* Ta solute atom in the Σ9 (221)/[1-10] symmetric tilt GB of face-centred cubic Cu, preferred segregation site, areal solute density 1/0.77 nm⁻²: r2SCAN meta-GGA nearest Cu neighbor distance of the Ta solute 2.45 Å, Bader charge on the Ta solute atom 1.25 e, volume of the Voronoi polyhedron around the Ta solute 13.8 Å^3
* Ta at the coincidence interface of Cu(111) with bcc Ta(110), preferred site, one solute per 0.78 nm², interface cell of 14:10 surface cells, relative rotation 10.2°, strain applied to Ta 3.1% and -2.7%: r2SCAN meta-GGA (remark: an idealized interface, with no sites tried inside the Ta) nearest Cu neighbor distance of the Ta solute 2.57 Å, shortest Ta-Ta distance from the solute 2.67 Å, Bader charge on the Ta solute atom 0.80 e, volume of the Voronoi polyhedron around the Ta solute 14.0 Å^3